Calculated properties

## Se in 3 µm of silicon, doped to 1.2e15 cm⁻³
VASP (PBE, one k-point) results
log₁₀ Jd: -16.7 A/cm²